Calculated properties

Within LC-ωPBE-D3(BJ)/SMD//B3LYP-D4, the aqueous cleavage of the Si-C bond of SiF3-CH=CH2 (a cluster model of a low-k film, as made or after a plasma) by water (neat H₂O, associative path, 3 added explicit H₂O) (remark: this method missed its lab check) is found to have a G_rel of the product complex (25 °C, reference: infinitely separated reactants) of -74.8 kJ/mol. Within ωB97M-V/SMD//B3LYP-D4, Ge-Ge bond cleavage in Ge(GeH3)(OH)2-GeH3 (a cluster model of germanium) by OH⁻ in aqueous solution (2 extra explicit H2O, [etchant] = 1 M, associative pathway) (remark: this method missed its lab check) is found to have a G_rel of the product complex (25 °C, reference: infinitely separated reactants) of -12.3 kJ/mol. Within PBE0-D3(BJ)/SMD//B3LYP-D4, the aqueous cleavage of the Si-Si bond of Si(OH)3-SiH2PH2 (a cluster model of phosphorus-doped silicon) by HF (3 extra explicit H2O, [etchant] = 1 M, associative pathway) (remark: this method missed its lab check) is found to have a G_rel of the product complex (25 °C, reference: infinitely separated reactants) of -91.4 kJ/mol. the wet-etch step in which HF in water breaks the Ga-Sb bond of the GaSb cluster model Ga(OH)2(H2O)-SbH2 (plus 3 explicit H2O, etchant conc. 1 M, route beginning with attachment of the incoming group to the metal) was studied in ωB97M-V/SMD//B3LYP-D4 (remark: this method missed its lab check; includes the metal's uptake of water; the metal may hold too few waters), where its G_rel of the product complex (25 °C, reference: infinitely separated reactants) equals -9.8 kJ/mol. Within ωB97M-V/C-PCM//B3LYP-D4, the aqueous cleavage of the Si-Si bond of Si(OH)F-Si on an edge of a ten-atom cage cut from silicon and capped with H, as on a (100) face (a cluster model of silicon) by OH⁻ with N(CH3)4⁺ (3 further explicit waters, etchant at 1 mol/L, its parts already together, associative path) (remark: this method missed its lab check) is found to have a G_rel of the product complex (25 °C, reference: infinitely separated reactants) of -125.9 kJ/mol. the aqueous cleavage of the Si-N bond of SiF3-N(SiH3)2 (a cluster model of silicon nitride) by acid hydrolysis with H3O⁺ (1 further explicit water, etchant at 1 mol/L, associative path) was studied in DLPNO-CCSD(T)/CBS//B3LYP-D4 plus ωB97M-V/SMD solvation (remark: this method missed its lab check; with so few waters the separated reactants lie too high, so the etchant seems too reactive), where its G_rel of the product complex (25 °C, reference: infinitely separated reactants) equals -13.5 kJ/mol. Within LC-ωPBE-D3(BJ)/SMD//B3LYP-D4, the aqueous-phase scission of the Si-O linkage by H2F3⁻ in the Si(CH3)(OH)2-OSiH3 cluster representing an organosilicate low-κ dielectric (3 extra explicit H2O, [etchant] = 1 M, associative pathway) (remark: this method missed its lab check) is found to have a G_rel of the product complex (25 °C, reference: infinitely separated reactants) of 17.3 kJ/mol. the Si-N bond-breaking reaction in wet etching of silicon nitride by aqueous F⁻ (cluster model Si(OH)3-NHSiH3) (4 extra explicit H2O, [etchant] = 1 M, associative pathway) was studied in r²SCAN-D4/SMD//B3LYP-D4 (remark: this method missed its lab check), where its G_rel of the product complex (25 °C, reference: infinitely separated reactants) equals -21.9 kJ/mol. Within r²SCAN-D4/SMD//B3LYP-D4, aqueous-phase silicon–nitrogen bond scission by two HF in silicon nitride modeled as the Si(NH2)2(OH)-N(SiH3)2 cluster (3 additional explicit water molecules, 1 M preassociated etchant, associative pathway) (remark: this method missed its lab check) is found to have a G_rel of the product complex (25 °C, reference: infinitely separated reactants) of -137.8 kJ/mol. Within LC-ωPBE-D3(BJ)/SMD//B3LYP-D4, the wet-etch step in which HF in water breaks the Mo-O bond of the MoO3 cluster model MoO2(OH)-OMoO2OH (plus 6 explicit H2O, etchant conc. 1 M, route beginning with attachment of the incoming group to the metal) (remark: this method missed its lab check; includes the metal's uptake of water; the metal may hold too few waters; forms with a further bridge, which can be much lower, were left out) is found to have a G_rel of the product complex (25 °C, reference: infinitely separated reactants) of 6.0 kJ/mol. Within r²SCAN-D4/SMD//B3LYP-D4, the aqueous cleavage of the Si-Si bond of Si(OH)3-Si(SiH3)2GeH3 (a cluster model of SiGe) by HF2⁻ (3 further explicit waters, etchant at 1 mol/L, associative path) (remark: this method missed its lab check) is found to have a G_rel of the product complex (25 °C, reference: infinitely separated reactants) of -98.8 kJ/mol. Within ωB97M-V/C-PCM//B3LYP-D4, the aqueous Si(OH)2F-OSiH3 + OH⁻ reaction (Si–O cleavage, SiO2 cluster model) (6 extra explicit H2O, [etchant] = 1 M, associative pathway) (remark: this method missed its lab check) is found to have a G_rel of the product complex (25 °C, reference: infinitely separated reactants) of -25.2 kJ/mol.